Compound; Space group; Case; measured; Theory; Remark; Result
MoTa3; Immm; at 8 GPa; -; PET-OMAD-S (machine-learned potential); -; lowest optical phonon at the zone centre (negative if imaginary) 125.5 cm⁻¹
MgZnNa2F6; Fm-3m, #225; -; -; r2SCAN meta-GGA; -; "lowest optical phonon at the zone centre (negative if imaginary) -135.2 cm⁻¹; mean electronic relative permittivity 1.974; long-wavelength refractive index (mean over directions) 1.405; birefringence (extraordinary less ordinary index) 0.000"
Fe2Ni2In; R-3m, #166; -; -; DFT (PBEsol); -; lowest optical phonon at the zone centre (negative if imaginary) 147.9 cm⁻¹
Nb3Mo3Pt2; R32; -; -; DFT (PBEsol); -; lowest optical phonon at the zone centre (negative if imaginary) 77.53 cm⁻¹
PdAuIn2; P-3m1, #164; biaxially strained by +3% in the (0001) plane; -; DFT-LDA; -; lowest optical phonon at the zone centre (negative if imaginary) 86.67 cm⁻¹
Hf3BN2; Immm; -1.5% biaxial strain in the (001) plane; -; DFT (PBEsol); -; lowest optical phonon at the zone centre (negative if imaginary) 131.0 cm⁻¹
Rb2H2Te; C2/c, #15; +1.6% biaxial strain parallel to (100), zero out-of-plane strain; -; r2SCAN meta-GGA; -; "lowest optical phonon at the zone centre (negative if imaginary) -81.53 cm⁻¹; mean electronic relative permittivity 3.239; long-wavelength refractive index (mean over directions) 1.800"
Ca3PN3; P4/mmm, #123; at the lattice parameters of Ca3BN3; -; PET-MAD-S 1.6 (machine-learned potential); -; lowest optical phonon at the zone centre (negative if imaginary) -451.6 cm⁻¹
GaNbO4; C2/m; +1.5% biaxial strain in the (010) plane; -; PET-MAD-S 1.6 (machine-learned potential); -; lowest optical phonon at the zone centre (negative if imaginary) 112.7 cm⁻¹
HfIn2Al; I-4m2, #119; -; -; PET-OMat-S (machine-learned potential); -; lowest optical phonon at the zone centre (negative if imaginary) 72.21 cm⁻¹
Ti4NiPd; P4/mmm, #123; -; -; DFT (PBEsol); -; lowest optical phonon at the zone centre (negative if imaginary) 111.2 cm⁻¹
NaLiSeO4; I-4, #82; -; -; DFT-LDA; doubtful: it relaxed to a cell whose proportions differ from the given one's by over 8%; lowest optical phonon at the zone centre (negative if imaginary) 104.3 cm⁻¹
LaRhAs; I41md; -1.5% biaxial strain in the (001) plane; -; DFT (PBEsol); -; lowest optical phonon at the zone centre (negative if imaginary) 69.72 cm⁻¹
IrPdCuAl; F-43m, #216; -; -; HSE06 hybrid DFT; -; lowest optical phonon at the zone centre (negative if imaginary) 160.5 cm⁻¹
InAl2NAs2; Imm2; -2.25% biaxial strain in the (100) plane, other dimensions held; -; HSE06 hybrid DFT; -; lowest optical phonon at the zone centre (negative if imaginary) 100.9 cm⁻¹
Cu3Ir4Sn2; P-3m1, #164; -; -; r2SCAN meta-GGA; -; lowest optical phonon at the zone centre (negative if imaginary) 58.46 cm⁻¹
TaW6; R-3m, #166; -; -; GFN1-xTB (tight binding); -; lowest optical phonon at the zone centre (negative if imaginary) 126.4 cm⁻¹
2H-SiC; -; +2.4% biaxial strain parallel to (11-20), zero out-of-plane strain; unstrained SiC (2H, P63mc): electronic permittivity = 6.51 (in the basal plane), refractive index = 2.6686 (at 500 nm); DFT (PBEsol); -; "lowest optical phonon at the zone centre (negative if imaginary) 252.8 cm⁻¹; mean electronic relative permittivity 7.304; long-wavelength refractive index (mean over directions) 2.703"
antiperovskite Sr3SnO; Pm-3m, #221; +2.4% biaxial strain parallel to (001), zero out-of-plane strain; -; DFT-LDA; -; lowest optical phonon at the zone centre (negative if imaginary) 76.27 cm⁻¹
Mg2CdZnTe4; P-4m2, #115; -; -; r2SCAN meta-GGA; -; "lowest optical phonon at the zone centre (negative if imaginary) 34.96 cm⁻¹; mean lattice thermal conductivity at 300 K 6.077 W/(m K); lattice thermal conductivity across the c axis at 300 K 6.739 W/(m K); lattice thermal conductivity along the c axis at 300 K 4.754 W/(m K); mean lattice thermal conductivity at 300 K with a single isotope of each element 6.263 W/(m K)"
stannite Cu2ZnGeSe4; I-42m, #121; biaxially strained by +2% in the (001) plane; -; r2SCAN meta-GGA; -; lowest optical phonon at the zone centre (negative if imaginary) 62.95 cm⁻¹
GaVO4; F-43m, #216; at the lattice parameters of AlVO4; -; PBEsol+U; -; lowest optical phonon at the zone centre (negative if imaginary) -153.4 cm⁻¹
Sr2Nb2Se7; Cmc21; -; -; r2SCAN meta-GGA; -; lowest optical phonon at the zone centre (negative if imaginary) -66.21 cm⁻¹
ordered Sn0.2Si0.3Ge0.5; R3m, #160; applied [0001]–[1-100] shear of +2.25%; -; DFT (PBEsol); -; lowest optical phonon at the zone centre (negative if imaginary) 35.83 cm⁻¹